First-principles data

r2SCAN+DMFT at 600 K with a fixed double counting gives orthorhombic Ni₇Pd₂ in Immm (double counting: fixed, kelvin: 600) a magnetic ions' share of the states at the poorer edge of the gap by DMFT, taken as 0 if there is no gap or a wide band sets it of 0.00 %.
r2SCAN+DMFT at 600 K with a fixed double counting predicts that hexagonal KTi₃Mo₁₀S₂₆ in P6̄ (double counting: fixed, kelvin: 600) has a magnetic ions' share of the states at the poorer edge of the gap by DMFT, taken as 0 if there is no gap or a wide band sets it of 0.00 %.
r2SCAN+DMFT at 600 K with a fixed double counting predicts that hexagonal ScMn₆Ge₆ in P6/mmm (double counting: fixed, kelvin: 600) has a magnetic ions' share of the states at the poorer edge of the gap by DMFT, taken as 0 if there is no gap or a wide band sets it of 0.00 %.
r2SCAN+DMFT at 600 K with a fixed double counting gives orthorhombic MnNi₂Pt₃ in Cmmm (double counting: fixed, kelvin: 600) a magnetic ions' share of the states at the poorer edge of the gap by DMFT, taken as 0 if there is no gap or a wide band sets it of 0.00 %.
r2SCAN+DMFT at 600 K with U = 4 eV predicts that monoclinic NaWO₃ in C2/m (u: 4.0, double counting: following, kelvin: 600) has a magnetic ions' share of the states at the poorer edge of the gap by DMFT, taken as 0 if there is no gap or a wide band sets it of 0.00 %.
r2SCAN+DMFT at 600 K with a fixed double counting gives Ti4Co7Si4 in P-43m (double counting: fixed, kelvin: 600) a magnetic ions' share of the states at the poorer edge of the gap by DMFT, taken as 0 if there is no gap or a wide band sets it of 0.00 %.
r2SCAN+DMFT at 600 K with a fixed double counting gives hexagonal Co₂B in P6₂22 (double counting: fixed, kelvin: 600) a magnetic ions' share of the states at the poorer edge of the gap by DMFT, taken as 0 if there is no gap or a wide band sets it of 0.00 %.
r2SCAN+DMFT at 600 K with a fixed double counting gives tetragonal Lu₂VN₂S₂ in I4₁/acd (double counting: fixed, kelvin: 600) a magnetic ions' share of the states at the poorer edge of the gap by DMFT, taken as 0 if there is no gap or a wide band sets it of 0.00 %.
r2SCAN+DMFT at 1000 K predicts that cubic CaCu₅V₂O₁₂ in Pn3̄ (double counting: following, kelvin: 1000) has a magnetic ions' share of the states at the poorer edge of the gap by DMFT, taken as 0 if there is no gap or a wide band sets it of 0.00 %.
r2SCAN+DMFT at 600 K with a fixed double counting gives hexagonal CaFe₂Ni₃ in P6/mmm (double counting: fixed, kelvin: 600) a magnetic ions' share of the states at the poorer edge of the gap by DMFT, taken as 0 if there is no gap or a wide band sets it of 0.00 %.
r2SCAN+DMFT at 600 K with a fixed double counting predicts that hexagonal Co₃GaGe₂ in P6/mmm (double counting: fixed, kelvin: 600) has a magnetic ions' share of the states at the poorer edge of the gap by DMFT, taken as 0 if there is no gap or a wide band sets it of 0.00 %.
r2SCAN+DMFT at 600 K with no U on the anions gives monoclinic Cu(BF₄)F₂ in C2/m (double counting: following, kelvin: 600) a magnetic ions' share of the states at the poorer edge of the gap by DMFT, taken as 0 if there is no gap or a wide band sets it of 0.00 %.
r2SCAN+DMFT at 600 K with a fixed double counting gives monoclinic FePd in P2/m (double counting: fixed, kelvin: 600) a magnetic ions' share of the states at the poorer edge of the gap by DMFT, taken as 0 if there is no gap or a wide band sets it of 0.00 %.
r2SCAN+DMFT at 600 K predicts that Sr2NiNbO6 in I4/m (double counting: following, kelvin: 600) has a magnetic ions' share of the states at the poorer edge of the gap by DMFT, taken as 0 if there is no gap or a wide band sets it of 0.00 %.
r2SCAN+DMFT at 600 K with U = 4.6 eV and a fixed double counting gives monoclinic Ti₉O₁₇ in Cm (u: 4.6, double counting: fixed, kelvin: 600) a magnetic ions' share of the states at the poorer edge of the gap by DMFT, taken as 0 if there is no gap or a wide band sets it of 0.00 %.